DFT results

At the r²SCAN level, cubic ZrN (space group Fm-3m) (constant hydrostatic P = −2 GPa, tension ∥ [100], other σij relaxed, σ and ε referenced to the state under P alone) shows a Zr-N bond length (most elongated bond of this type) under a tensile strain of 0% of 2.299 Å, a Zr-N bond length (most elongated bond of this type) under a tensile strain of 1% of 2.322 Å, a Zr-N bond length (most elongated bond of this type) under a tensile strain of 2.5% of 2.356 Å, a Zr-N bond length (most elongated bond of this type) under a tensile strain of 5% of 2.414 Å and a Zr-N bond length (most elongated bond of this type) under a tensile strain of 7.5% of 2.471 Å.
According to PBE0-D3(BJ)//ωB97X-D3(BJ), the protolytic ligand substitution of PtCl₂(CO)₂(g) with CH₃C(O)OH(g) that produces Pt(CH₃C(O)O)Cl(CO)₂(g) and releases HCl(g) (remark: the same calculation in ωB97M-V missed its lab check on activation energies) has a TS enthalpy at 298 K relative to separated reactants (singlet pathway, step 1 of 2) of 27.4 kJ/mol.
At the r²SCAN level, an In atom (bonded to 5 O; to 6 O without the defect; 2.39 Å from the defect) at an O vacancy (charge +2; the missing O was bonded to 3 In and 1 Ga; nearest metals In at 2.4 Å, Ga at 2.5 Å, In at 2.5 Å, In at 2.6 Å and Ga at 3.3 Å) in amorphous ternary oxide containing indium and gallium in a mole ratio of 2 to 1 (remark: such values missed their lab check, which had only other elements; a learned potential made the glass; includes a lasting rearrangement of the glass) shows a ¹¹⁵In nuclear quadrupole coupling constant (C_Q) of 361 MHz and an EFG tensor asymmetry of 0.47.
At the LAK on r2SCAN geometries level, a Ga atom (bonded to 6 O at 1.92 to 2.04 Å) in a-In–Ga–Zn–O with cation ratio In:Ga:Zn = 1:4:1 (defect-free, melt-quenched sample 4) (remark: such values missed their lab check; a learned potential made the glass) shows a ⁷¹Ga C_Q of 11.6 MHz.
At the HSE06 ΔSCF on r2SCAN geometries level, gold substituting for silicon in 4H-SiC (4H polytype, charge -3, on the Si site with 4 C at 1.89 to 1.90 Å, atom: C with 3 Si at 1.80 Å and 1 Au at 2.18 Å, 2.2 Å from the defect) (remark: such values missed their lab check) shows a C 1s binding energy shift with respect to the corresponding site in the pristine bulk of -2.25 eV and a C 1s core-level shift with respect to the site-averaged pristine bulk value of -2.28 eV.
According to DD-PBE0 on HSE06 geometries, C on O's site next to Ta on Hf's site in monoclinic HfO2 (space group P21/c) (charge +2, spin 1/2, on the O site with 3 Hf at a mean 2.08 Å, about C1 symmetry, nucleus: Hf with 6 O at 2.06 to 2.24 Å and 1 C at 2.28 Å, 2.28 Å from the atom with the most spin) has a spin-up minus spin-down electron count in the atom's Voronoi cell of 0.007 electrons.
At the rev-vdW-DF2 level, BHN(C(CH₃)(NCH₃))(CH₃) adsorbed on the Ru(10-11) surface (remark: some starts fell apart, so it may be short-lived) shows a closest B(ads)–Ru(surf) contact of 2.16 Å, a closest H(ads)–Ru(surf) contact of 1.96 Å, a closest N(ads)–Ru(surf) contact of 2.12 Å, a closest C(ads)–Ru(surf) contact of 2.11 Å, a B–H bond length in the adsorbate of 1.37 Å and a B–N bond length in the adsorbate of 1.51 Å.
At the DD-r2SCAN + one-dimensional multiphonon theory with HSE06 coupling level, arsenic substituting for zinc in wurtzite ZnO (total magnetization (μB): 1 for q = +2, 0 for q = +1) (remark: one charge is never the lowest (negative U); one vibration describes it poorly; near or past the s-wave limit, so it only shows fast capture; such values missed their lab check badly, and real capture can be far faster) shows a σn(T = 300 K) for direct multiphonon capture of an electron at a defect of charge +2 of 2.4e-12 cm².
At the optB86b-vdW on r2SCAN geometries level, dissolved Sc in NbAl3 (space group I4/mmm) (rich limits set by the pure elements or spontaneous vacancies, ignoring other compounds) (remark: the same calculation in r2SCAN missed its lab check) shows a Nb-rich equilibrium activation enthalpy of diffusion via V_Al, with its most stable site as the zero of energy of 2.76 eV and an activation energy for Al-vacancy-mediated diffusion at equilibrium under Al-rich conditions, referenced to the most stable site of 5.10 eV.
At the GGA-PBEsol level, the band of the symmetric Ge-H stretch of GeH3 bonded to Si (mixed with the symmetric Ge-H stretch of GeH3 bonded to Ge; one mode per cell) at the reacting site after the step Ge2H6(g) → GeH3* + GeH3* (at two bonded surface atoms (bare Si and bare Ge)) on otherwise H-covered Si(110) (1.3 nm² cell) (remark: the product may have lower forms) shows an average length of the stretching bonds of 1.540 Å.
At the GGA-PBEsol level, HfO₂ in the polar orthorhombic (Pca2₁) phase with anion-site C (1.56%) and compensating vacancies on 1.56% of the O sites (unstressed, Hf₃₂CO₆₂ simulation cell, uniform polarization switching through a tetragonal intermediate structure) (remark: not checked against measurements) shows an energy barrier to polarisation reversal, ΔEb of 47.3 meV per formula unit, an energy of the switched state referenced to the as-built state, dopants staying on the same sites of 0.0 meV per formula unit and a spontaneous polarization Ps (half the switched charge along c) of 48.3 μC cm⁻².
At the r2SCAN with semicore states level, an O atom (bonded to 4 In at 2.12 to 2.35 Å) in a-In–Ga–Zn–O with cation ratio In:Ga:Zn = 4:1:1 (defect-free, melt-quenched sample 5) (remark: such values missed their lab check; a learned potential made the glass) shows a ¹⁷O quadrupole coupling constant (C_Q) of 1.88 MHz.